Simulation summary

r2SCAN run on RuRhF6 (R-3, rhombohedral) finished: isochoric specific heat at 298 K = 0.503 J/(g K)
r2SCAN+rVV10 run on Ba2HfSe2S2 (I4/mmm) finished: isochoric specific heat at 298 K = 0.246 J/(g K)